Simulation summary

1. a free-standing (001) film of 2 cation layers cut from polar orthorhombic (Pca21) ZrO2, polar axis c, with 1 × (F⁻ added on the positive face and O replaced by F on the negative face) per 27 Å² cell, faces named by its polarization as cut: one-shot HSE06 on r2SCAN+rVV10 orbitals and geometries (remark: not checked against measurements) energy of the parent bulk crystal relative to the bulk monoclinic (P21/c) phase 62.4 meV per cation
2. a free-standing (101) film of 5 cation layers cut from tetragonal (P42/nmc) HfO2, indexed on a 3.6 × 3.6 × 5.2 Å cell, with 2 × (O replaced by NH) on each face per 45 Å² cell: one-shot HSE06 on r2SCAN+rVV10 orbitals and geometries (remark: not checked against measurements) energy of the parent bulk crystal relative to the bulk monoclinic (P21/c) phase 155.5 meV per cation
3. unsupported (111) nanosheet comprising 3 cationic layers of orthorhombic Pca21-Hf0.5Zr0.5O2, polar axis c, Hf and Zr in alternate planes, in-plane lattice relaxed, with areas as cut, bare: LDA on r2SCAN+rVV10 geometries (remark: not checked against measurements) energy of the parent bulk crystal relative to the bulk monoclinic (P21/c) phase 43.3 meV per cation, E_vac(P+ face) − E_vac(P− face) -1.11 eV